Simulation summary

Si, In–Fe defect pair (In_Si–Feᵢ), net spin 4 μB at charge +1 and 3 μB at charge 0 / HSE06 hybrid DFT / mass-weighted displacement ΔQ between the charge states (+1/0): 1.21 amu^½ Å / largest displacement of an atom between the charge states (+1/0): 0.07 Å
alpha-Al2O3 (space group R-3c), Ni on Al's site, net spin 1 μB at charge 0 and 2 μB at charge -1 / HSE06 hybrid DFT / mass-weighted displacement ΔQ between the charge states (0/-1): 1.39 amu^½ Å / largest displacement of an atom between the charge states (0/-1): 0.12 Å
3C-SiC (space group F4̄3m, #216), vanadium substituting for Si, net spin 0 μB at charge +1 and 1 μB at charge 0 / r2SCAN meta-GGA / mass-weighted displacement ΔQ between the charge states (+1/0): 0.55 amu^½ Å / largest displacement of an atom between the charge states (+1/0): 0.05 Å